First-principles data

| crystal | symmetry | system | functional | remark | formation enthalpy [eV] |
|---|---|---|---|---|---|
| GeSi4O10 | F222, no. 22 | neutral vacant oxygen site (site 2 of 3), 30-atom host supercell, chemical potentials taken from the elemental phases | r²SCAN | doubtful: two programs disagree under PBEsol | 6.09 |